* amorphous In-Ga-Zn-O (In:Ga:Zn = 1:1:2), O atom (bonded to 3 Ga at 1.85 to 2.00 Å), defect-free, quenched sample 3: HSE06 on r2SCAN geometries (remark: such values missed their lab check; a learned potential made the glass) quadrupole coupling C_Q of ¹⁷O 5.71 MHz
* amorphous InGaZnO4 of low density (5.24 g/cm³), O atom (bonded to 1 In and 2 Zn at 1.85 to 2.12 Å), defect-free, quenched sample 1: LAK on r2SCAN geometries (remark: such values missed their lab check; a learned potential made the glass) quadrupole coupling C_Q of ¹⁷O 3.97 MHz